Simulation summary

Crystal; Case; Method; Remark; ¹⁷O quadrupolar coupling constant C_Q [MHz]
amorphous InGaZnO4 of low density (4.75 g/cm³); "O atom (bonded to 1 In, 1 Ga and 1 Zn; 3.86 Å from the defect) at an O vacancy (charge +2; the missing O was bonded to 1 In and 2 Ga; nearest metals Ga at 1.9 Å, Ga at 2.0 Å, In at 2.4 Å, Ga at 3.3 Å and Ga at 3.5 Å)"; LAK on r2SCAN geometries; "such values missed their lab check; a learned potential made the glass"; 3.74